First-principles data

harmonic transition-state theory on rev-vdW-DF2 run on HCOOH(ads) → COOH(ads) + H(ads) on the Ru(0001) surface (remark: this method missed its lab check on barriers) finished: log10 of the forward rate constant in s⁻¹ at 200 °C = 10.9, log10 of the forward rate constant in s⁻¹ at 300 °C = 11.1, log10 of the forward rate constant in s⁻¹ at 400 °C = 11.3, log₁₀(k_−1/s⁻¹), reverse step, per site with θ = 1 for each reacting adsorbate, T = 300 °C = 4.3, log10 of the reactive uptake coefficient per gas-surface collision at T = 300 °C = 0.0
harmonic transition-state theory on r²SCAN+rVV10//rev-vdW-DF2 run on the reaction MoF2* + H* → MoF* + HF* on Mo(110) (remark: the same calculation in rev-vdW-DF2 missed its lab check on barriers; a lower path, on which other bonds change too, may exist) finished: log10 of the forward rate coefficient in s⁻¹ per surface site at 200 °C, for unit coverages of the reactants = -12.5, log10 of the forward rate coefficient in s⁻¹ per surface site at 300 °C, for unit coverages of the reactants = -7.8, log10 of the forward rate coefficient in s⁻¹ per surface site at 400 °C, for unit coverages of the reactants = -4.5, log₁₀(k_−1/s⁻¹), reverse step, per site with θ = 1 for each reacting adsorbate, T = 300 °C = 8.9